Simulation summary

ordered AlP0.5As0.5 (R3m), uniaxially strained by -1% along [1-100] by HSE06@PBE → theoretical VBM–CBM gap 1.94 eV
MnP-type NiSi (Pnma) by PBEsol → density of states N(E) averaged over approximately E_F ± 0.2 eV 0.257 states/eV per atom, energy relative to the P213 phase -84.99 meV/atom
stannic oxide (SnO2) (P6_3mc), +1.5% (0001) biaxial strain by PBE+D3 → ΔE vs. the undeformed cell 5.370 meV/atom, mean in-plane normal stress in the tension-positive convention 4.288 GPa
CdZn5SeTe5 (P3m1), +1.6% (11-20) biaxial strain by PBEsol → ε_⊥ (normal to the (11-20) plane) -1.228 %
ScSnGeSbSe5 (P3m1), (0001)-plane biaxial strain: +2%, cell clamped out of plane by r2SCAN (remark: doubtful: it includes the strain energy of another functional's geometry) → ΔE vs. the undeformed cell 16.94 meV/atom
ordered ZnS0.875Se0.125 (P3m1), pressurized to 10 GPa by PBEsol → theoretical VBM–CBM gap 1.96 eV
TaVN2 (Pmm2) by SevenNet-l3i5 (machine-learned potential) (remark: without LO-TO splitting) → highest Γ-point phonon frequency 626 cm-1
Ga4Al4N7As (Cm) by PBEsol → crystallographic density D_x 4.800 g/cc, ⟨d_NN⟩ 1.934 Å, cell parameter a 21.98 Å, b lattice parameter 3.225 Å, cell length c 5.650 Å, β angle of the conventional unit cell 104.7 °
CdSnO2 (P4mm) by PBE0@PBE → theoretical minimum direct band gap 2.437 eV
BaSrNiAsO6 (F-43m) by PBEsol → theoretical VBM–CBM gap 0.00 eV
ThInTe (P4/nmm), on the lattice of ThBiTe by r2SCAN → bulk modulus B 53 GPa
fluorite-type strontium fluoride by HSE06+SOC → theoretical minimum direct band gap 8.870 eV
ordered Hf0.25Ti0.75Se2 (I-42m) by PBEsol → crystallographic density D_x 6.138 g/cc, ⟨d_NN⟩ 2.504 Å, cell parameter a 6.288 Å, cell length c 13.05 Å, mean first-shell distance at the Ti site 2.718 Å
Ba2Mn2Sb3Bi (I4mm), +3% biaxial strain in the (001) plane by PBE → average volume per atom 32.3 Å³/atom
Mg4PTe2Br (Pmm2) by PBEsol → harmonic average of the effective mass of holes over crystal directions 0.696 mₑ
Sn5C3Ge2 (P3m1) by SCAN → average volume per atom 21.0 Å³/atom